| formula | space group | system | method | remark | electron effective mass [electron masses] |
|---|---|---|---|---|---|
| WGeSi2O8 | P3m1 | - | PBEsol | - | 1.71 |
| ordered InP0.8As0.2 | I-4, tetragonal | - | PBE+D3 | - | 0.03 |
| Bi1 Na1 P2 Se6 | P2_1, monoclinic | +1% biaxial strain in the (001) plane | revPBE+D3(BJ) | - | 1.13 |
| Ba1 I2 P1 Y1 | P-6m2, hexagonal | at 6 GPa | rVV10 | doubtful: the gap is so narrow that the bands may be inverted | 1.26 |
| M'-type YTaO4 | - | -1% biaxial strain in the (100) plane | PBEsol | - | 1.66 |
| Mg1 O4 Sn3 | P4mm, tetragonal | - | vdW-DF-cx | - | 0.43 |
| Ag1 In2 Na1 S4 | C2/m, monoclinic | - | MS2 | - | 0.18 |
| Ba2 H3 N1 S6 | P-62m, hexagonal | - | PBE | - | 0.76 |
| Na1 P1 Sn1 | P6_3mc, hexagonal | +2% biaxial strain in the (10-10) plane | RPBE | - | 0.28 |
| Sn3N4 | P31c | - | GLLB-SC | - | 0.14 |
| ordered Ge1.5Si1.5N4 | R-3m, rhombohedral | - | LAK | - | 0.34 |
| ordered In0.5Al1.5O3 | Cm, monoclinic | - | PBEsol | - | 0.32 |